Simulation summary

Q: What does PBEsol give for L12 TaCo3 (space group Pm-3m) (remark: without LO-TO splitting)?
A: The maximum zone-center phonon frequency (no LO-TO splitting) is 267 cm^-1.

Q: What does PBEsol+D3(BJ) give for GaAl5P3As3 (space group P3m1)?
A: The calculated minimum direct band gap is 1.514 eV.